{"formula": "near-interfacial O_i defect in an a-Al2O3/a-SiO2 stack", "case": "depth of 0.9 Å in amorphous Al2O3 from interface 2, 4 Al neighbor(s) in charge state +2, 4 Al neighbor(s) in charge state -2", "xc": "DFT (r2SCAN)", "remark": "one site in one model; a metastable level in HSE06; the glass itself may hold the carrier; the defect moves or rebonds away from this site; a charge may be bound only by the small cell; the same calculation in HSE06 missed its lab check", "transition level above valence band of amorphous Al2O3 (0/-1) [eV]": 0.54, "transition level above valence band of amorphous Al2O3 (-1/-2) [eV]": 0.52}
{"formula": "gallium on the arsenic site near the Al2O3/In0.5Ga0.5As(110) interface", "case": "depth 5.1 Å into In0.5Ga0.5As from interface 1 (top In0.5Ga0.5As(110)/Al2O3 interface), bonded to 2 Ga and 2 In", "xc": "hybrid DFT (HSE06)", "remark": "one site in one model; one charge is only metastable; this method missed its lab check", "transition level above valence band of amorphous Al2O3 (+1/0) [eV]": 3.96, "transition level below conduction band of amorphous Al2O3 (+1/0) [eV]": 1.48, "transition level above valence band of In0.5Ga0.5As (-1/-2) [eV]": 0.58, "transition level below conduction band of In0.5Ga0.5As (-1/-2) [eV]": -0.06, "transition level above valence band of amorphous Al2O3 (-1/-2) [eV]": 4.63, "transition level below conduction band of amorphous Al2O3 (-1/-2) [eV]": 0.80}